First-principles data

formula	symmetry	system	theory	remark	result
monoclinic ordered Hf0.75Ti0.25C	C2/m	-	DFT (PBEsol)	-	electronic DOS in a window of about ±0.4 eV centered on the Fermi energy 0.157 states/eV per atom
Ba8SrPt4	P-1	neutral Ba interstitial, 26-atom cell	r2SCAN meta-GGA	-	electronic DOS in a window of about ±0.4 eV centered on the Fermi energy 0.736 states/eV per atom
orthorhombic Co1 Cu1 Mg1 O3	Pmn2_1	-	r2SCAN meta-GGA	-	electronic DOS in a window of about ±0.4 eV centered on the Fermi energy 0.370 states/eV per atom; highest spin moment of any atom 2.643 μB
ZrIrCo4	F-43m	neutral Ir vacancy, 24-atom cell	TM	-	electronic DOS in a window of about ±0.4 eV centered on the Fermi energy 1.081 states/eV per atom; spin polarization around the Fermi energy -49.81 %; total spin magnetic moment of the cell 23.11 μB; highest spin moment of any atom 1.567 μB
Ge5SiC	Imm2	In substituting for Ge (site 7 of 10), 10% In	DFT-LDA	doubtful	electronic DOS in a window of about ±0.4 eV centered on the Fermi energy 0.168 states/eV per atom
tetragonal Al2 Nb1 Ti1	P4/mmm	substitutional tantalum on the niobium site, 1/8 substitution	optPBE-vdW	-	electronic DOS in a window of about ±0.4 eV centered on the Fermi energy 0.636 states/eV per atom
HfZr3NbN5	Cm	O substituting for N (site 5 of 5), 1 in 15	HISS	-	electronic DOS in a window of about ±0.4 eV centered on the Fermi energy 0.242 states/eV per atom
trigonal C1 Mo1 N1 Ta1	P-3m1	neutral oxygen in an interstitial position, 32-site supercell	WC	-	electronic DOS in a window of about ±0.4 eV centered on the Fermi energy 0.350 states/eV per atom